{"formula": "antiparallel-stacked HfS2 bilayer in the AbC AcB configuration", "case": "stacking listed bottom to top, anions in uppercase, symmetric dual-gate doping, electronic temperature 300 K, fixed atomic positions, step = top minus bottom vacuum potential, both extrapolated to the midplane between the outermost atoms", "xc": "rev-vdW-DF2 with spin-orbit coupling", "remark": "the same calculation in r2SCAN+rVV10 missed its lab check", "electrostatic potential step Δφ at a 2D hole density of 3×10¹³ cm⁻² [mV]": 22.3, "electrostatic potential step Δφ at a 2D hole density of 1×10¹³ cm⁻² [mV]": 29.3, "electrostatic potential step Δφ at a 2D hole density of 0.3×10¹³ cm⁻² [mV]": 37.9, "potential step at charge neutrality [mV]": 47.3, "potential step ΔV at 0.3×10¹³ cm⁻² electron doping [mV]": 33.1, "potential step ΔV at 1×10¹³ cm⁻² electron doping [mV]": 19.5}
{"formula": "antiparallel-stacked PtSe2 bilayer in the AbC AcB configuration", "case": "stacking listed bottom to top, anions in uppercase, symmetric dual-gate doping, electronic temperature 300 K, fixed atomic positions, step = top minus bottom vacuum potential, both extrapolated to the midplane between the outermost atoms", "xc": "LDA", "remark": "the same calculation in r2SCAN+rVV10 missed its lab check", "electrostatic potential step Δφ at a 2D hole density of 3×10¹³ cm⁻² [mV]": 107.5, "electrostatic potential step Δφ at a 2D hole density of 1×10¹³ cm⁻² [mV]": 109.0, "electrostatic potential step Δφ at a 2D hole density of 0.3×10¹³ cm⁻² [mV]": 109.4, "potential step at charge neutrality [mV]": 109.6, "potential step ΔV at 0.3×10¹³ cm⁻² electron doping [mV]": 108.5, "potential step ΔV at 1×10¹³ cm⁻² electron doping [mV]": 105.9}
{"formula": "an antiparallel bilayer of MoSe2 on WSe2 in AbA BaB stacking", "case": "sites lettered from the bottom, anions in capitals, strained to a common lattice, doped by two symmetric gates, carriers at 300 K, atoms held fixed, steps are vacuum above minus below, each extrapolated to the plane midway between the outermost atoms", "xc": "r²SCAN+rVV10", "remark": "this method missed its lab check", "electrostatic potential step Δφ at a 2D hole density of 3×10¹³ cm⁻² [mV]": -91.9, "electrostatic potential step Δφ at a 2D hole density of 1×10¹³ cm⁻² [mV]": -56.1, "electrostatic potential step Δφ at a 2D hole density of 0.3×10¹³ cm⁻² [mV]": -41.4, "potential step at charge neutrality [mV]": -34.7, "potential step ΔV at 0.3×10¹³ cm⁻² electron doping [mV]": -59.7, "potential step ΔV at 1×10¹³ cm⁻² electron doping [mV]": -108.8}
{"formula": "R-stacked WS2(top)/MoS2(bottom) bilayer in the AbA BcB registry", "case": "sites lettered from the bottom, anions in capitals, strained to a common lattice, doped by two symmetric gates, carriers at 300 K, atoms held fixed, steps are vacuum above minus below, each extrapolated to the plane midway between the outermost atoms", "xc": "LDA", "remark": "the same calculation in r2SCAN+rVV10 missed its lab check", "electrostatic potential step Δφ at a 2D hole density of 3×10¹³ cm⁻² [mV]": -2.2, "electrostatic potential step Δφ at a 2D hole density of 1×10¹³ cm⁻² [mV]": -26.3, "electrostatic potential step Δφ at a 2D hole density of 0.3×10¹³ cm⁻² [mV]": -35.7, "potential step at charge neutrality [mV]": -39.9, "potential step ΔV at 0.3×10¹³ cm⁻² electron doping [mV]": -24.9, "potential step ΔV at 1×10¹³ cm⁻² electron doping [mV]": 6.7}